First-principles data

Within PET-MAD-S 1.6 (machine-learned potential), Fr2ZnCdAs2 (P-6m2) (1 + 1 superlattice) is found to have an elastic tensor component C44 of 9.87 GPa, a Poisson's ratio (Voigt–Reuss–Hill average) of 0.274, a longitudinal sound velocity vl (polycrystalline) of 2.882 km/s, a transverse elastic wave velocity in the polycrystal of 1.607 km/s and a Debye temperature ΘD from the average sound velocity of 163.9 K.
B2 Ir3 Pu1 (P6/mmm) was studied in LDA, where its calculated bandgap equals 0.00 eV.